Calculated properties

Formula & Symmetry & Case & Theory & Remark & Result \\
\hline
InGa3Al2N6 & C222 & - & SG4 & - & hole conductivity effective mass (directional harmonic mean) 0.419 m0 \\
orthorhombic CdMg$_4$S$_3$Te$_2$ & No. 44 & - & DFT (PBEsol) & - & hole conductivity effective mass (directional harmonic mean) 0.579 m0 \\
cubic Ca$_2$ScNbO$_6$ & No. 225 & - & SCAN+rVV10 & - & hole conductivity effective mass (directional harmonic mean) 1.285 m0 \\
rhombohedral Mg$_3$Hg$_2$SeTe$_4$ & No. 160 & -2% biaxial strain parallel to (0001) & r2SCAN meta-GGA & - & hole conductivity effective mass (directional harmonic mean) 0.247 m0; energy relative to the unstrained structure 6.347 meV atom⁻¹; direction-averaged in-plane stress σ$_{ip}$ (positive for tension) -1.554 GPa \\
Al7PSb6 & I-4m2 & - & DFT (PBEsol) & - & hole conductivity effective mass (directional harmonic mean) 0.193 m0; arithmetic mean of the Voigt and Reuss shear moduli 30.41 GPa; Young's modulus (Voigt–Reuss–Hill average) 77.51 GPa; C$_{11}$ 104.1 GPa; C$_{12}$ 25.52 GPa \\
tetragonal GeTiO$_3$ & No. 99 & under 16 GPa pressure & OFR2 & - & hole conductivity effective mass (directional harmonic mean) 0.513 m0 \\
monoclinic C$_5$H$_8$NO$_3$PS & No. 14 & under 4.5 GPa pressure & TASK & - & hole conductivity effective mass (directional harmonic mean) 3.550 m0 \\
InSeCl & P3m1 & - & optB88-vdW & doubtful & hole conductivity effective mass (directional harmonic mean) 0.493 m0 \\
double perovskite Ca$_2$LaNbO$_6$ & - & ε_[001] = +1%, uniaxial & DFT (PBEsol) & doubtful & hole conductivity effective mass (directional harmonic mean) 3.464 m0 \\
orthorhombic C$_4$H$_{12}$Si & No. 62 & - & r2SCAN+rVV10 & - & hole conductivity effective mass (directional harmonic mean) 2.098 m0 \\
triclinic C$_6$Al$_2$Cl$_{10}$N$_2$Se$_4$ & No. 2 & - & r2SCAN+rVV10 & doubtful & hole conductivity effective mass (directional harmonic mean) 4.489 m0 \\
monoclinic Ba$_2$LaTaO$_6$ & No. 12 & - & r2SCAN meta-GGA & doubtful & hole conductivity effective mass (directional harmonic mean) 1.662 m0 \\